{"compound": "the transition state of the gas-phase reaction HfCp2Cl2 + Si(OH)(NH2)3 → Hf(OSi(NH2)3)CpCl2 + CpH", "system": "singlet path; second reactant: a molecular model of a silanol on nitride; surface modeled: silicon nitride", "method": "ωB97X-D3(BJ)", "remark": "another of the model's groups binds in the highest saddle, which may lie too low", "forming H–C bond length [Å]": 1.31, "forming-bond H-C Mayer BO": 0.55}
{"compound": "Al₃Ti", "space_group": "#139", "system": "hafnium diffusing by the vacancy mechanism, on the Al sublattice, in a pair with one Al vacancy", "method": "DFT-r2SCAN", "remark": "not checked against measurements; the host rearranges differently round the pair and the lone vacancy", "solute–vacancy binding energy (positive = attractive) [eV]": 0.69}
{"compound": "InGaZnO₄ (amorphous, quench rate = 3 K/ps)", "system": "Ga atom (bonded to 4 O; 3.71 Å from the defect) at interstitial H (charge -1; as H on metal; nearest metals Zn at 1.6 Å, Zn at 1.8 Å, Ga at 3.0 Å, Zn at 3.4 Å and Zn at 3.4 Å)", "method": "DFT-r2SCAN", "remark": "not checked against measurements; a learned potential made the glass; usually not the lowest form at this charge; includes a lasting rearrangement of the glass; without the cell's charged background, about 0.2 eV higher per unit of positive charge; with the core hole its sign may differ", "initial-state gallium 1s core-electron binding energy minus its mean value in the film without defects [eV]": -0.25, "initial-state chemical shift of the Ga 1s XPS binding energy from the same atom's defect-free value [eV]": 0.06}
{"compound": "CH₃CH₂CH₂CH adsorbed on the Al/Rh-terminated RhAl(110) surface", "method": "r2SCAN+rVV10//rev-vdW-DF2", "remark": "the same calculation in rev-vdW-DF2 missed its lab check", "formation energy relative to CH₄(g) and H₂(g) [eV]": 3.25}
{"compound": "reaction TaCp(CO)3* → Ta(CO)3* + (Cp)* on Si-terminated TaSi2(10-12)", "method": "rev-vdW-DF2", "remark": "this method puts whole depositions too far uphill; the surface itself rearranges", "surface reaction energy ΔE, each adsorbate in its own cell [eV]": 0.54}
{"compound": "[YCl₂(OH)(H₂O)₄] (solvent: water)", "system": "pentagonal dipyramidal, spin singlet", "method": "ωB97M-V/SMD//B3LYP-D4 with no outer waters", "minimum Y–Cl Wiberg bond order": 0.53, "maximum Y–Cl Wiberg bond index": 0.55, "Y–OH Wiberg bond index": 0.85, "smallest Wiberg bond order among the Y–OH2 bonds": 0.27, "largest Y–O(water) Wiberg bond index": 0.30}
{"compound": "amorphous gallium zinc oxide (Ga:Zn = 5:1 in atomic ratio) with interstitial oxygen", "system": "at a site where it rests at charge 0 as a peroxide ion, with O bonded to Ga at 1.89 Å, and O bonded to Ga at 1.93 Å, Ga at 1.96 Å", "method": "DFT-r2SCAN", "remark": "a learned potential made the glass; not checked against measurements, and a related check on crystals missed; a single hole may be bound too weakly; one site in one model", "effective electron correlation energy (U) [eV]": -0.74}
{"compound": "L12 Al₃Sc", "system": "substitutional tantalum impurity at the scandium site (Ta_Sc)", "method": "RPBE", "remark": "not checked against measurements", "defect relaxation volume [Å^3]": -7.3, "biaxial strain coefficient of the formation energy, (001) plane, tensile strain positive [meV/%]": 59, "strain derivative of the defect formation energy under uniaxial tension along [100] [meV/%]": 24}
{"compound": "Ru(CO)₃ on the (101̄1) surface of ruthenium", "method": "rev-vdW-DF2", "remark": "this method missed its lab check; a ligand is bound by another atom than usual", "formation energy relative to Ru(s), CH₄(g), H₂O(g) and H₂(g) [eV]": 3.34}
{"compound": "bare Mo(110)", "system": "reaction [C2H5S]* + MoO2Cl2 → Cl* + [C2H5S]MoO2Cl* at a full inhibitor layer of ethanethiol (bound by EtSH → C2H5S* + ½ H2; 5.9 per nm²), 1.54 nm² cell, gas at 10 Pa", "method": "transition-state theory on optB88-vdW//r2SCAN+rVV10", "remark": "not checked against measurements; from a constrained structure, not a true saddle; its electronic state is in doubt; the adsorbed precursor is ionized, so this holds only at about one per cell; the top may be a constrained point on the way into the layer; with estimated vibrations", "log10 of the forward rate constant from the adsorbed state (s⁻¹) at 400 °C": 1.6}
{"compound": "Pca2₁ ZrO₂ with 12.5% Ti on the cation sites", "system": "(001)-oriented film, ε = 0% (biaxial), one Zr₂₈Ti₄O₆₄ special quasirandom structure, monodomain, x1 along the long cell axis, x3 along P referenced to fluorite", "method": "DFT (LDA)", "remark": "not checked against measurements", "stiffness tensor element c11 [GPa]": 354, "stiffness tensor element c22 [GPa]": 383, "stiffness tensor element c33 [GPa]": 362, "stiffness tensor element c23 [GPa]": 122, "stiffness tensor element c13 [GPa]": 100, "stiffness tensor element c12 [GPa]": 140}
{"compound": "CHCCH* fragmentation step giving CHC* + CH* on an Rh(211) slab", "method": "optB88-vdW//rev-vdW-DF2", "remark": "not checked against measurements", "surface reaction energy ΔE, each adsorbate in its own cell [eV]": -0.55}
{"compound": "F solute atom in the Σ7 (321)/[1̄11] symmetric tilt GB in face-centred cubic Ir", "system": "one impurity atom per 0.83 nm²", "method": "DFT-PBEsol", "remark": "the same calculation in r2SCAN missed its lab check", "solute segregation energy to the lowest-energy site from a substitutional site in bulk Ir (negative if bound) [eV]": -1.64}
{"compound": "product complex (PC) for the ligand exchange AlCl₃(g) + AlH(CH₃)₂(g) → AlHCl₂(g) + Al(CH₃)₂Cl(g)", "system": "multiplicity: singlet", "method": "ωB97X-D3(BJ)", "entropy relative to the separated reactants at 298 K and 1 bar [J/(mol K)]": -172.7, "Cl–Al distance for the extra bond between the two reactants [Å]": 2.32, "Cl-Al Mayer bond order (extra bond between the reactants)": 0.57, "net Hirshfeld charge on the first reactant moiety [e]": 0.04}
{"compound": "gaseous AlEt3(NH3)", "method": "PBE0-D3(BJ)", "molecular dipole [D]": 4.06, "E_HOMO [eV]": -6.30, "calculated HOMO/LUMO gap, ΔEH-L [eV]": 5.48, "zero-point energy (ZPE) [kJ/mol]": 609.0, "standard molar entropy at 298 K [J/(mol K)]": 488, "ω of the strongest IR band (harmonic) [cm^-1]": 684}
{"compound": "gas-phase ion-pair formation e⁻ + Mo(NtBu) → Mo⁻ + NtBu⁺ (rearranged) + e⁻", "method": "ωB97M-V//ωB97X-D3(BJ)", "remark": "not checked against measurements; unsure, as CCSD(T) disagrees; a ground state's spin is unsure", "0 K thermochemical threshold energy [eV]": 8.72}